Formula, System, Method, Remark, "Average energy of the majority-spin V d-derived valence-band level, referenced to the valence band maximum [eV]", Bottom of the majority-spin V d level in the valence band (above the valence band edge) [eV], top of the majority-spin V-d-derived valence-band states above the valence band maximum [eV], Filling of the majority-spin V d level in the valence band [%], Share on V of the majority-spin V d level in the valence band [%]
SiGe (space group F-43m) doped with 7.3×10²⁰ cm⁻³ V occupying 3.12% of the Ge sublattice, "ordered alloy, periodically repeated neutral dopants, lattice constants fixed at the undoped r2SCAN values, no SOC", r2SCAN, not checked against measurements, -0.48, -1.28, -0.17, 99, 57